Simulation summary

formula & system & functional & remark & result \\
\hline
gas-phase reaction Hf(CH3)2Cp2 + Si(OH)(NH2)3 → Hf(OSi(NH2)3)(CH3)2Cp + CpH & second reactant: a molecular model of a silanol on nitride; surface modeled: silicon nitride & r2SCAN-D4//ωB97X-D3(BJ) & not checked against measurements & enthalpy change of the reaction at 298 K -10.9 kJ/mol \\
gas-phase reaction CdMe2 + H2O → CdMe(OH) + CH4 & - & ωB97M-V//PBE0-D3(BJ) & not checked against measurements & reaction enthalpy ΔH_r at T = 298 K -42.9 kJ/mol; reaction Gibbs free energy at 298 K and 1 bar -45 kJ/mol; reaction Gibbs free energy at 500 K and 1 bar -46 kJ/mol; reaction Gibbs free energy at 700 K and 1 bar -47 kJ/mol \\
gas-phase formation of CrO2(CH3)Cl and Al(CH3)2Cl from CrO2Cl2 and Al(CH3)3 via ligand exchange & - & r2SCAN-D4//ωB97X-D3(BJ) & not checked against measurements; a species has a lower, rearranged form & enthalpy change of the reaction at 298 K -77.7 kJ/mol \\
gas-phase reaction RuCpEt(CO)2 + H2 → RuCpH(CO)2 + C2H6 & - & PBE0-D3(BJ) & not checked against measurements & reaction enthalpy ΔH_r at T = 298 K -84.2 kJ/mol; reaction entropy at 298 K and 1 bar 34 J/(mol K) \\
gas-phase reaction SiMe2(OMe)2 + H2O → SiMe(OH)(OMe)2 + CH4 & - & PBE0-D3(BJ) & - & reaction enthalpy ΔH_r at T = 298 K -105.7 kJ/mol; reaction entropy at 298 K and 1 bar -4 J/(mol K) \\
gas-phase reaction CH3CHCHC(CH3)O → CH3CHCHCO + CH3 & - & RPBE//PBE0-D3(BJ) & - & reaction enthalpy Δ_rH at T = 298 K 301.6 kJ/mol \\
gas-phase reaction Sb(SiMe3)3 + H2O → Sb(SiMe3)2(OH) + SiHMe3 & - & CCSD(T)//PBE0-D3(BJ) & not checked against measurements & reaction enthalpy ΔH_r at T = 298 K 66.5 kJ/mol \\
silyl-transfer reaction WF6 + SiHCl3 → W(SiCl3)F5 + HF in the gas phase & - & PW6B95-D3(BJ)//ωB97X-D3(BJ) & not checked against measurements & enthalpy change of the reaction at 298 K 161.0 kJ/mol \\
gas-phase reaction MoOF4 → MoOF3 + F & - & RPBE//PBE0-D3(BJ) & - & reaction enthalpy Δ_rH at T = 298 K 442.3 kJ/mol \\
gas-phase reaction AlF2I → AlF2 + I & - & optB88-vdW//PBE0-D3(BJ) & not checked against measurements & reaction enthalpy Δ_rH at T = 298 K 311.5 kJ/mol \\
gas-phase reaction CF2CCHC(CF2)OH → CF2CCC(CF2)OH + H & - & ωB97M(2)//PBE0-D3(BJ) & not checked against measurements & reaction enthalpy Δ_rH at T = 298 K 382.0 kJ/mol \\
gas-phase oxidative addition of HCl to Mo(CO)5 to form MoHCl(CO)5 & - & CCSD(T)//ωB97X-D3(BJ) & the same calculation in ωB97M-V missed its lab check on transition metals' reaction enthalpies & enthalpy change of the reaction at 298 K -78.3 kJ/mol \\
the gas-phase reaction HfCl4 + Si(NH2)4 → Hf(NH2)Cl3 + SiCl(NH2)3 & second reactant: a molecular model of an amino group; surface modeled: silicon nitride & r2SCAN-D4//ωB97X-D3(BJ) & not checked against measurements; the pair has a much lower bound form, so the molecule may stay on the site instead & enthalpy change of the reaction at 298 K 35.3 kJ/mol \\
gas-phase reaction Rh(CH2CHCH2)3 → RhH(CH2CHCH2)2 + CH2CCH2 & - & ωB97M(2)//PBE0-D3(BJ) & not checked against measurements & reaction enthalpy Δ_rH at T = 298 K 208.2 kJ/mol \\
the gas-phase oxidative addition Ir(acac)(CO)2 + CH3CH2I → Ir(C2H5)(acac)I(CO)2 & acac: acetylacetonate & r2SCAN-D4//ωB97X-D3(BJ) & the same calculation in ωB97M-V missed its lab check on transition metals' reaction enthalpies; the path may end in a higher isomer of the product & enthalpy change of the reaction at 298 K -76.3 kJ/mol \\
the gas-phase reaction PtF6 → PtF5 + F & - & RPBE//PBE0-D3(BJ) & not checked against measurements; spin-orbit coupling is treated only roughly & reaction enthalpy Δ_rH at T = 298 K 252.1 kJ/mol \\
gas-phase reaction cyclo[C(CH(CH3)2)CH2CH2C(CH3)CHCH] → cyclo[C(CH(CH3)2)CHCH2C(CH2)CHCH] + H2 & - & CCSD(T)//PBE0-D3(BJ) & not checked against measurements & reaction enthalpy Δ_rH at T = 298 K 116.8 kJ/mol \\
gas-phase reaction Ir(MeCp)(chd) → Ir(MeCp) + chd & chd: 1,3-cyclohexadiene & PBE0-D3(BJ) & not checked against measurements & reaction enthalpy Δ_rH at T = 298 K 466.5 kJ/mol; reaction entropy at 298 K and 1 bar 220 J/(mol K) \\
gas-phase reaction Hf(CH3)2Cp2 + cyclo[CH2SiH2CH2SiH2] → Hf(CH2SiH2CH2SiH2(cyclo[CHCHCHCHCH]))(CH3)2Cp & second reactant: a molecular model of a carbosilane ring of two Si; surface modeled: a low-k organosilicate & ωB97M-V//ωB97X-D3(BJ) & not checked against measurements & enthalpy change of the reaction at 298 K 73.9 kJ/mol; Gibbs free energy of reaction at 100 °C and 1 bar 130.2 kJ/mol; Gibbs free energy of reaction at 200 °C and 1 bar 147.0 kJ/mol; Gibbs free energy of reaction at 300 °C and 1 bar 163.7 kJ/mol; Gibbs free energy of reaction at 400 °C and 1 bar 180.5 kJ/mol \\
gas-phase reaction Ru(Me-amd)2(CO)2 → Ru(Me-amd)(CH3)(CO)2 + CH3NCNCH3 & Me-amd: N,N'-dimethylacetamidinate & CCSD(T)//PBE0-D3(BJ) & not checked against measurements & reaction enthalpy Δ_rH at T = 298 K 210.2 kJ/mol \\
bimolecular gas-phase addition step BH3 + WOF4 → WH(BH2O)F4 & - & PBE0-D3(BJ)//ωB97X-D3(BJ) & not checked against measurements & enthalpy change of the reaction at 298 K -27.2 kJ/mol \\
gas-phase reaction WO2I2 + H2 → WO2HI + HI & - & ωB97M-V//PBE0-D3(BJ) & not checked against measurements & reaction enthalpy ΔH_r at T = 298 K 109.0 kJ/mol; reaction Gibbs free energy at 298 K and 1 bar 98 kJ/mol; reaction Gibbs free energy at 500 K and 1 bar 90 kJ/mol; reaction Gibbs free energy at 700 K and 1 bar 83 kJ/mol \\
gas-phase reaction Zr(iBu)Cl3 → ZrHCl3 + Me2C=CH2 & - & r2SCAN-D4//PBE0-D3(BJ) & not checked against measurements & reaction enthalpy ΔH_r at T = 298 K 129.7 kJ/mol \\
gas-phase reaction PtF2 → PtF + F & - & r2SCAN-D4//PBE0-D3(BJ) & not checked against measurements; spin-orbit coupling is treated only roughly; the program warned about an electronic state & reaction enthalpy Δ_rH at T = 298 K 481.7 kJ/mol \\
the gas-phase reaction MoH2Cp2 + Si(OH)2(OSiH3)2 → MoH(OSi(OH)(OSiH3)2)Cp2 + H2 & second reactant: a molecular model of a geminal silanol; surface modeled: silica & PBE0-D3(BJ)//ωB97X-D3(BJ) & not checked against measurements & enthalpy change of the reaction at 298 K -5.7 kJ/mol \\
the gas-phase abstraction SiCl4 + SiH3 → SiCl3 + SiH3Cl & - & PBE0-D3(BJ)//ωB97X-D3(BJ) & - & enthalpy change of the reaction at 298 K -0.6 kJ/mol \\
the gas-phase addition MoO2Cl2 + SiH2Cl2 → MoO(SiH2ClO)Cl3 & - & CCSD(T)//ωB97X-D3(BJ) & not checked against measurements & enthalpy change of the reaction at 298 K -6.0 kJ/mol \\
gas-phase protolytic ligand exchange between Zn(C2H5)2 and HN(CH3)2 forming Zn(N(CH3)2)(C2H5) and C2H6 & - & r2SCAN-D4//ωB97X-D3(BJ) & - & enthalpy change of the reaction at 298 K -46.9 kJ/mol \\
gas-phase reaction CoCp(CO) + B(OH)(OSiH3)2 → CoH(OB(OSiH3)2)Cp(CO) & second reactant: a molecular model of boron's hydroxyl; surface modeled: silica & r2SCAN-D4//ωB97X-D3(BJ) & not checked against measurements & enthalpy change of the reaction at 298 K -25.8 kJ/mol \\
gas-phase reaction HN(CH3)2 + cyclo[OSiH2OSiH2OSiH2] → CH3N(CH3)SiH2OSiH2OSiH2OH & second reactant: a molecular model of a siloxane ring of three Si; surface modeled: silica & PBE0-D3(BJ)//ωB97X-D3(BJ) & not checked against measurements & enthalpy change of the reaction at 298 K 6.4 kJ/mol \\
gas-phase reaction SbH2(vinyl) → SbH3 + C2H2 & - & CCSD(T)//PBE0-D3(BJ) & not checked against measurements & reaction enthalpy ΔH_r at T = 298 K 144.3 kJ/mol \\
gas-phase reaction Ir(C5Me5)(C2H4)2 + H2 → IrH(C2H4)2 + C5Me5H & - & r2SCAN-D4//PBE0-D3(BJ) & not checked against measurements & reaction enthalpy ΔH_r at T = 298 K 191.5 kJ/mol \\